First-principles data

With DD-RSH-CAM, we obtain for titanium at an interstitial site in wurtzite ZnO in P6₃mc (remark: this charge state isn't settled) a nearest-neighbour distance d_NN of Ti (neighbour: O), charge +4 of 1.79 Å and a nearest-neighbour distance d_NN of Ti (neighbour: O), charge +3 of 1.86 Å.

With r²SCAN+rVV10, we obtain for a T-phase (P42/nmc) ZrO₂ (112) film with 8 layers of metal ions and vacuum on both sides (indexed on a 3.6 × 3.6 × 5.2 Å cell, with 4 H2O taken up on each face per 37 Å² cell) (remark: not checked against measurements; it may have no barrier to the lower form; only metastable) a ⟨M–H₂O⟩ bond length for surface H₂O on 1 metal center of 2.40 Å and an average net charge from Bader analysis of surface H₂O coordinated to 1 metal center of -0.03 e.

With r²SCAN+rVV10, we obtain for a zero-bias junction of FE Hf₀.₅Zr₀.₅O₂(001) (Pca2_1) with N-terminated NbN(111) on both sides (8 cation planes thick, ordered alloy, rock-salt NbN strained to fit the film, abrupt single-domain model, polarization counted from cubic fluorite, at the interface that the polarization points away from) (remark: not checked against measurements; an electrode reconstructed; the film reconstructed here) a Hf(film)–Nb(electrode) contacts per unit interface area of 6.3 per nm², a d_min(Hf_film–Nb_electrode) of 3.57 Å and a ⟨d⟩ of Hf(film)–Nb(electrode) contacts of 3.78 Å.

Calculations on an Al atom (bonded to 3 C, and to O and Al of the surface) of intact adsorbed AlEt3 on bare α-Al2O3(0001) (coverage 0.73 per nm²) with r²SCAN ΔSCF on r²SCAN+rVV10 geometries (remark: not checked against measurements; at best metastable, as a reacted form is lower) yield a ΔE_B(Al 2p3/2) vs. gas-phase Al(C2H5)3 (Al bonded to 3 C) of -0.55 eV, an initial-state part of the Al 2p3/2 shift (relative to Al bonded to 3 C in gaseous AlEt3) of 0.56 eV and a final-state (screening) part of the Al 2p3/2 shift (relative to Al bonded to 3 C in gaseous AlEt3) of -1.11 eV.

Calculations on ZrO₂ in the tetragonal P42/nmc structure with Sc replacing 6.25% of the cations, charge-balanced by vacancies on 1.56% of the O sites (clamped to the polar phase's (001) plane at +1% biaxial strain, in its own lowest orientation, one quasi-random Zr30Sc2O63 cell) with r²SCAN+rVV10 yield an average transverse effective charge Z*_T of Sc of 3.96 e, an average transverse effective charge Z*_T of Zr of 5.38 e and an average transverse effective charge Z*_T of O of -2.69 e.

With rev-vdW-DF2, we obtain for cyclo[CCCH₂CH₂CHCHCH₂CH]* + * → cyclo[CCCH₂CHCHCHCH₂CH]* + H* over Rh(211) (remark: not checked against measurements) a ΔE_rxn (species adsorbed separately) of -0.09 eV.

Calculations on gaseous PMe2(OtBu) (name: (tert-butoxy)dimethylphosphine) with binary-encounter-Bethe (BEB) theory on Hartree-Fock orbitals with an ωB97M-V threshold (remark: not checked against measurements) yield an electron-impact total ionization cross section (TICS) at 10 eV of 0.416 Å², an electron-impact total ionization cross section (TICS) at 12 eV of 0.931 Å², an electron-impact total ionization cross section (TICS) at 15 eV of 2.34 Å², an electron-impact total ionization cross section (TICS) at 20 eV of 6.82 Å², an electron-impact total ionization cross section (TICS) at 30 eV of 13.7 Å² and an electron-impact total ionization cross section (TICS) at 50 eV of 19.6 Å².

Calculations on the (010) 180° domain wall in orthorhombic Pca21 Hf₀.₇₅Zr₀.₂₅O₂ (with the tetragonal pattern reversed and the polar layers in register, which is locally Pbca, cations ordered with one Zr in each 12-atom cell) with DFT-PBEsol (remark: not checked against measurements) yield a domain wall formation energy per unit area of -27.6 mJ/m², a barrier for the whole wall to move one step with oxygen crossing the cation plane of 232.1 mJ/m² and a ΔP across the domain wall (oxygen crossing the cation plane) of 134.7 μC cm⁻².

With harmonic transition-state theory on r²SCAN+rVV10//rev-vdW-DF2, we obtain for the surface reaction N₂H₄(ads) → 2 NH₂(ads) on Mo(110) with 2.3 preadsorbed Cp ligands per nm² (1.75 nm² cell) (remark: the same calculation in rev-vdW-DF2 missed its lab check on clean surfaces' barriers) a log10(k_f/s⁻¹) at 200 °C of 10.8, a log10(k_f/s⁻¹) at 300 °C of 11.2, a log10(k_f/s⁻¹) at 400 °C of 11.6 and a log₁₀(k_−1/s⁻¹), reverse step, per site with θ = 1 for each reacting adsorbate, T = 300 °C of -15.5.

With DFT-r2SCAN, we obtain for the (314̄1) twin interface in Ti (hcp) (remark: r2SCAN puts another bulk phase lower; may depend on the cell's size; the boundary is a wide layer) a radius of the largest sphere that contains no nucleus of 2.04 Å.

With DFT-r2SCAN, we obtain for the F interstitial at the (011) twin boundary of C54-type TiSi₂ (one solute atom per 1.13 nm², with a the shortest axis and c the longest) (remark: not checked against measurements; the fracture surfaces are metastable) a Rice-Wang strengthening energy per solute atom (positive = strengthening, negative = embrittling), solute in its most stable site on either fracture surface of -3.66 eV, a Δ(2γ_int), solute at its most stable site on either fracture surface of -0.52 J m⁻² and a surface segregation energy from an interstitial site in bulk TiSi₂, solute at its most stable site on either fracture surface (negative if bound) of -4.77 eV.

Calculations on plasma-free ALD of Ru on Ru(0001) with Ru(CH2=CHCH=CH2)(C6H5C2H5) pulsed first, CH₃CH₂I second and H₂ third (doses: 10 Pa for 2 s then 100 Pa for 10 s then 100 Pa for 10 s, with 5 s purges, PhEt: ethylbenzene) with a mean-field microkinetic model on rev-vdW-DF2 (worse than guessing on published processes) (remark: this model missed its lab check; the precursor already loosens a ligand as it lands; the model has no sink for the precursor's carbon, so any that stays limits growth; no growth of Ru, with solid C favoured; that may be false, as this functional puts deposition too far uphill; not yet steady) yield a net Ru gain per ALD cycle at a substrate temperature of 100 °C of 0.0074 atoms/nm².

Calculations on hydrogen-occupied oxygen vacancy (one H) in a-In-Ga-Zn-O, metal atomic ratio In:Ga:Zn = 1:3:6 (mean over sites, Fermi level at the conduction band minimum, against ½O2 and ½H2) with DFT-HSE06 (remark: a learned potential made the glass; not checked against measurements) yield a formation energy in charge state +1 of 3.39 eV.

With ωB97M-V//ωB97X-D3(BJ), we obtain for the gas-phase reaction Hf(CH3O)(MeCp)2(CH3) + Si(NH2)4 → Hf(NHSi(NH2)3)(MeCp)2(CH3) + CH3OH (second reactant: a molecular model of an amino group; surface modeled: silicon nitride) an Eckart tunneling correction factor for the highest transition state at 100 °C of 1.2, an Eckart tunneling correction factor for the highest transition state at 200 °C of 1.1, an Eckart tunneling correction factor for the highest transition state at 300 °C of 1.1 and an Eckart tunneling correction factor for the highest transition state at 400 °C of 1.1.

Calculations on the reaction Ru(tmm)(CO)3 → Ru(tmm)(CO)2* + CO* (Ru(tmm)(CO)3 = tricarbonyl(trimethylenemethane)ruthenium) at a full inhibitor layer of 2,2,6,6-tetramethyl-3,5-heptanedione (enol) (bound by Hthd → C11H19O2* + ½ H2; 1.3 per nm²), less one molecule per cell, on clean copper (111) surface (1.48 nm² cell, gas at 10 Pa) with transition-state theory on optB88-vdW//r²SCAN+rVV10 (remark: not checked against measurements; an unconfirmed saddle; the inhibitors move aside, over an unknown barrier; with estimated vibrations) yield an E_a(from adsorbed state, 250 °C) in the Arrhenius rate law of 0.54 eV, a log10 of the surface reaction rate constant relative to the adsorbed state, k in s⁻¹, T = 250 °C of 7.9, a log10 of the reverse rate constant in s⁻¹ at 250 °C of 2.9 and a log10 of the forward turnover frequency in s⁻¹ at 250 °C, neglecting the reverse reaction of 2.0.

With ωB97M-V//r²SCAN+rVV10, we obtain for the reaction [C4H9O3P]H* + HfCl4 → [C4H9O3P]HfCl3* + HCl at a full inhibitor layer of butylphosphonic acid (bound by BuPO3H2 + OH* → PC4H10O3* + H2O; 3.4 per nm²), less one molecule per cell, on amorphous SiO₂ with 4.1×10¹⁴ OH/cm² (1.45 nm² cell) (remark: not checked against measurements; one patch of a glass that a learned potential made; the separated products may be too high; the slab has a lower form) a ΔE_r for non-interacting reactants going to non-interacting products of -1.36 eV.

Calculations on dissociative electron ionisation of an isolated SnH₂(C₂H₄) molecule into SnH(C₂H₄)⁺, atomic hydrogen and 2 outgoing electrons with PBE0-D3(BJ)//ωB97X-D3(BJ) (remark: not checked against measurements) yield a 0 K thermochemical threshold energy of 9.11 eV.

Calculations on a vacancy of O next to a vacancy of O in rutile SnO2 in P42/mnm (in its lowest form at each charge) with DFT-r2SCAN (remark: not checked against measurements) yield a relaxation volume for q = +2, E_F at the VBM of 2.1 Å3, a trace of the relaxation volume tensor for q = +2, E_F at the CBM of 19.2 Å3, a change in formation energy per unit tensile biaxial strain in the (001) plane for charge state +2 with the Fermi level at the valence band maximum of -127 meV/% and a dE^f/dε under [100] uniaxial tension, charge state +2, E_F = E_V of -25 meV/%.

With B3LYP-D4/C-PCM, we obtain for the intermediate in the aqueous oxidation of the Si-Si bond of SiF-Si across the dimer of a nine-atom cage cut from Si(100) and capped with H (a cluster model of silicon) by peracetic acid (3 further explicit waters, etchant at 1 mol/L, multistep oxidation; at this point: adduct) a Si(central)–Si(leaving) bond length of 2.382 Å, a Si–O distance to the incoming group of 2.001 Å and an entering group–reaction centre–leaving group bond angle of 91 deg.

Calculations on TS1 (Ga(OH)₂(H₂O)-OGa(OH)₂(H₂O) + HF, Ga–O cleavage, Ga₂O₃ cluster model, aq.) (3 further explicit waters, etchant at 1 mol/L, a path on which the metal first binds the new group; at this point: Ga-F forms) with B3LYP-D4/C-PCM yield a Ga–O distance to the leaving group of 1.908 Å, an imaginary frequency (absolute value) of 102 cm^-1, an incipient Ga–F bond length of 2.695 Å and an angle between the incoming and leaving groups at the reaction center of 62 deg.

With binary-encounter-Bethe (BEB) theory on Hartree-Fock orbitals with an ωB97M-V threshold, we obtain for gaseous W(PH3) (name: (phosphine)tungsten) (remark: not checked against measurements; its ionization threshold is unsure; Hartree-Fock's electronic state may differ from DFT's; a ground state's spin is unsure) a maximum total electron-impact ionization cross section of 11.5 Å² and an electron energy at the peak of the ionisation cross section of 54 eV.

Calculations on the aqueous conversion of [CrF3(OH)2(H2O)]²⁻ (octahedral, quartet) to [CrF3(OH)2]²⁻ (square pyramidal, quartet) (balanced by liquid water) with r²SCAN-D4/SMD//B3LYP-D4 with no outer waters (remark: not checked against measurements) yield a standard Gibbs energy change (ΔG°, 25 °C) of 19.9 kJ mol⁻¹.

Calculations on interstitial H (charge -1; with two electrons trapped on metals) in amorphous phase of In-Ga-Zn-O with 1:1:2 cation stoichiometry with DFT-r2SCAN (remark: not checked against measurements; a learned potential made the glass; without the cell's charged background, about 0.2 eV higher per unit of positive charge; with the core hole its sign may differ; some sites may ionize in a larger cell; some sites aren't minima in HSE06; most sites include a lasting rearrangement of the glass; most sites are probably less stable than at charge +1) yield a site-averaged initial-state chemical shift of the O 1s binding energy (mean for O up to 4 Å from the defect, OH groups excluded, relative to their own defect-free values, 21 defect sites) of -0.04 eV, a ΔBE(O 1s) (initial state, with defect minus without for the same atoms, mean over non-OH O at r ≤ 4 Å from the defect, min over 21 sites) of -0.26 eV and a maximum over 21 defect sites of the mean initial-state O 1s core-level binding-energy shift of non-hydroxyl O atoms within 4 Å of the defect, relative to the same atoms without the defect of 0.14 eV.

Calculations on decomposition of O₂* to 2 O* on Si-terminated Mo₃Si(110) with harmonic transition-state theory on r²SCAN+rVV10//rev-vdW-DF2 (remark: the same calculation in rev-vdW-DF2 missed its lab check on barriers; a lower minimum than the products' lies just after the saddle; it probably has a faster way to split) yield a log₁₀(k_−1/s⁻¹), reverse step, per site with θ = 1 for each reacting adsorbate, T = 300 °C of -20.3.

Calculations on an isolated 0.8 nm thick (0001) slab of MoP in P6̄m2 (5 atomic layers, both faces Mo-terminated, with 5.5 Cl atoms/nm² adsorbed in an ordered layer on the top face, 300 K, current along [1-100]) with PBEsol on rescaled r²SCAN geometries (remark: not checked against measurements; the adsorbed atoms are so close that they probably repel and overlap) yield a ballistic conductance per unit width at E − E_F = -0.2 eV of 8.70 G₀/nm, a ballistic conductance per unit width at E − E_F = -0.1 eV of 8.13 G₀/nm, a ballistic conductance per unit width at E − E_F = +0.1 eV of 6.38 G₀/nm and a ballistic conductance per unit width at E − E_F = +0.2 eV of 6.89 G₀/nm.

Calculations on MnP-type NiSi with Mn substituted on Ni sites at the (101) twin boundary (one solute atom per 1.01 nm²) with DFT-r2SCAN (remark: not checked against measurements) yield an E_seg at the most stable segregation site, relative to a substitutional site in bulk NiSi (negative if bound) of -0.04 eV.

With ωB97M-V/C-PCM//B3LYP-D4, we obtain for H₂PO₄⁻-assisted hydrolysis of the Si–O bond in Si(OSiH₃)₂F-OSiH₃ (SiO₂ cluster model) in aqueous solution (3 further explicit waters, etchant at 1 mol/L, associative path) (remark: this method missed its lab check; in ωB97M-V/SMD it lies below a neighboring minimum, so is no barrier from that side) a Gibbs free energy of TS3 (H transfer) relative to the separated reactants at 25 °C of 43.3 kJ mol⁻¹.

With DFT-r2SCAN, we obtain for B on C's site next to P on Si's site in 4H-SiC in P63mc (4H polytype, charge 0, on the C site with 4 Si at 1.89 Å and the Si site with 4 C at 1.88 to 1.89 Å, atom: B with 1 P at 1.85 Å and 3 Si at 1.94 Å, part of the defect) a ground-state Bader charge of B of -1.58 e.

Calculations on a Ga atom (with a share of the trapped electrons; neighbours O at 1.84, 1.87 and 1.89 Å; nearest metal In at 2.82 Å; 1.68 Å from the defect) at an O vacancy (charge 0; the missing O was bonded to 1 In and 2 Ga; nearest metals Ga at 1.7 Å, In at 1.9 Å, Ga at 2.4 Å, In at 3.3 Å and Ga at 3.4 Å) in InGaZnO₄ (amorphous, quench rate = 3 K/ps) with DFT-r2SCAN (remark: not checked against measurements; a learned potential made the glass; with the core hole its sign may differ) yield a Ga 1s XPS binding energy shift (initial-state approximation) referenced to the mean of all Ga sites in the defect-free film of 0.18 eV and an initial-state gallium 1s core-electron binding energy minus that of the same atom without the defect of 0.04 eV.

With LAK on r²SCAN geometries, we obtain for an O atom (bonded to 2 In and 1 Ga; to 3 In and 1 Ga without the defect; 2.42 Å from the defect) at an O vacancy holding one H (charge +1; as H on metal; the missing O was bonded to 4 In; nearest metals In at 2.1 Å, In at 2.2 Å, In at 2.3 Å, In at 3.0 Å and Ga at 3.3 Å) in amorphous In-Ga-O with In:Ga = 3:1 (remark: such values missed their lab check; a learned potential made the glass) a ¹⁷O QCC (C_Q) of 3.91 MHz.

With DFT-HSE06, we obtain for a carbon atom occupying an oxygen lattice site in hexagonal La₂O₃ in P3̄m1 (on the 1a site with 6 La + 6 O neighbours at a mean 2.94 Å) a nearest-neighbour distance d_NN of C (neighbour: O), charge +6 of 1.28 Å, a C dopant offset from the lattice site at q = +6 of 0.79 Å, a nearest-neighbour distance d_NN of C (neighbour: O), charge +4 of 1.30 Å, a C dopant offset from the lattice site at q = +4 of 0.39 Å, a nearest-neighbour distance d_NN of C (neighbour: O), charge +2 of 1.32 Å and a C dopant offset from the lattice site at q = +2 of 0.04 Å.

With DFT-r2SCAN, we obtain for a vacancy–hydrogen defect pair (V_N–Hᵢ) in sinoite (Si₂N₂O) (charge -2, C1 symmetry, local vibrational mode: the only one, mainly a stretch of Si-H) a H→D isotope shift of the defect's harmonic vibrational frequency of -507.2 cm^-1 and a harmonic frequency ratio r = ω(H)/ω(D) for deuterium substitution of the defect's hydrogen of 1.394.